First-principles data

Compound & Symmetry & Case & Functional & Result \\
\hline
Ca$_{5}$As$_{4}$P$_{4}$ & C2/m, No. 12 & neutral As vacancy (VAs), 26 atoms per supercell, pure elements as reference & r2SCAN meta-GGA & formation energy 2.2 eV \\
VMo & - & (001)-cut slab, ≈12-Å-thick layer, film plane {100} in the underlying cubic frame, outermost Mo exchanged for W & GGA-PBEsol & density of states within about 0.2 eV of the Fermi level 1.252 states/eV per atom \\